Simulation summary

DFT (PBEsol) predicts that CsCrTeO6 (P312) (external pressure of 5 GPa) has a calculated band gap of 0.30 eV.

mBEEF predicts that silver zinc tin sulfide (P-42c) has a calculated band gap of 0.88 eV.

DFT (r2SCAN) predicts that Ga2F3 (C2/m) (external pressure of 8 GPa) has a calculated band gap of 1.96 eV.

MS0 gives La2PtAs2 (P63/mmc) a calculated band gap of 0.00 eV.

r2SCAN+D3(BJ) predicts that Hf2NbS5Te (Cm) has a calculated band gap of 0.00 eV.

LDA+SOC gives NbW2MoTe8 (P3m1) a calculated band gap of 0.00 eV.

DFT (LDA) gives hafnium ditelluride (P63mc) a calculated band gap of 0.00 eV.

rMGGAC predicts that SnS2O8 (C2/m) (external pressure of 1 GPa) (remark: doubtful: the run may have ended in a false, metastable or unconverged electronic or spin state) has a calculated band gap of 4.47 eV.

vdW-DF-C09 gives W2Co3NiSi6 (R3m) a calculated band gap of 0.00 eV.

r2SCAN+rVV10 predicts that Ag5Zn3 (P2/m) has a calculated band gap of 0.00 eV.

B3PW91 predicts that ZnCdTaN3 (Cm) has a calculated band gap of 3.01 eV.

DFT (PBEsol) gives LaMn2SiN (Cmcm) (+0.75% uniaxial strain along [100]) a calculated band gap of 0.00 eV.

hybrid DFT (HSE06) gives ordered Mg0.2Cd0.8S0.2Se0.8 (R3m) (in the unit cell of MgZn4SSe4) a calculated band gap of 2.24 eV.

DFT (PBEsol) predicts that LiBa4Bi3O12 (Im-3m) (in the unit cell of LiBa4Ta3O12) (remark: doubtful: two programs disagree under PBEsol) has a calculated band gap of 0.82 eV.

SCAN+rVV10 gives FeRhPd2 (P4/mmm) (spins parallel) a calculated band gap of 0.00 eV.

BEEF-vdW predicts that Nb3Ti2Mo2 (R-3m) (in the unit cell of Nb3W2Mo2) has a calculated band gap of 0.00 eV.

DD-RSH-CAM predicts that alpha-Bi2SeO5 ([001], [100] shear strain component = +5.4%) has a calculated band gap of 4.96 eV.

TPSS gives Au2AlBO4 (I-4) a calculated band gap of 0.00 eV.

HISS predicts that TaNb6 (I4/mmm) has a calculated band gap of 0.00 eV.

DFT (LDA) predicts that Mg2CuAl (P63/mmc) has a calculated band gap of 0.00 eV.

HISS gives NiFe (P42/mmc) (Pmmm prior to relaxation) a calculated band gap of 0.00 eV.

hybrid DFT (HSE06) predicts that Ba2Cu6In (P-3m1) (in the unit cell of Ba2Ag6In) has a calculated band gap of 0.00 eV.

DD-RSH-CAM predicts that NaCaPbNbO6 (F-43m) has a calculated band gap of 4.65 eV.

r2SCAN+D3(BJ) predicts that Zr2TiS4Se2 (Cm) has a calculated band gap of 0.58 eV.